DFT results

| crystal | symmetry | observed | method | result |
|---|---|---|---|---|
| NaCl-type ytterbium monosulfide | - | zone-centre TO phonon = 203 cm⁻¹ (77 K, IR) | RPBE | ν$_{TO}$(Γ) 195 cm^-1 |
| PrFe4P12 | Im-3 | - | PBE | ΔH$_{f}$ -0.62 eV per atom |